Simulation summary

Within GLLB-SC, Hf2ZrO3N2 (space group Cmcm) is found to have a calculated ΔEg (smallest vertical gap minus band gap, GLLB-SC) of 0.00 eV.